DFT results

Mg2Sc6N in Fm-3m, #225, neutral vacant nitrogen site, 36-atom cell
functional: r2SCAN
electronic DOS in a window of about ±0.4 eV centered on the Fermi energy: 1.087 states/eV per atom